With DFT-LDA, we obtain for a Pd8AuSn2(001) slab (space group No. 12) (12.1-Å-thick slab) a vacuum work function of 4.83 eV.

Calculations on a Co5Si(110) slab (space group No. 123) (5.4-Å-thick slab) with r²SCAN yield a vacuum work function of 4.60 eV.

Calculations on a Hf2Sn(001) slab (space group No. 139) (14.4-Å-thick slab) with mBEEF yield a vacuum work function of 3.92 eV.

Calculations on the (110) surface of CuInSn (space group F-43m) (4.5 Å film) with r²SCAN (remark: doubtful) yield a vacuum work function of 4.29 eV.

Calculations on a Ti6RuCu5(010) slab (space group No. 35) (13.1-Å-thick slab) with r²SCAN yield a vacuum work function of 4.25 eV.

With GGA-PBEsol, we obtain for the (10-11) surface of RhCo4 (space group R-3m) (8.8 Å film) a vacuum work function of 4.71 eV.

Calculations on a La2PtPd2(001) slab (space group No. 71) (12.1-Å-thick slab) with DFT-LDA yield a vacuum work function of 2.53 eV.

Calculations on a Ba2Cu2BiS5(010) slab (space group No. 12) (6.0-Å-thick slab) with GGA-PBEsol yield a vacuum work function of 4.16 eV.

Calculations on a (001)-oriented film of IrPt (approx. thickness 8 Å, Ni instead of the outermost Ir) with GGA-PBEsol yield a vacuum work function of 5.27 eV.

With HSE06+D3(BJ), we obtain for a nanosheet of TaW2S4Se2 (space group No. 8) (1L nanosheet) (remark: doubtful) a vacuum work function of 5.53 eV.

Calculations on a LaRhSi(001) slab (space group No. 198) (6.3-Å-thick slab) with HSE12s+SOC yield a vacuum work function of 3.32 eV.

With r²SCAN, we obtain for the (010) surface of Ni2AuAgSn4 (space group C2/m) (6.1 Å film) a vacuum work function of 4.30 eV.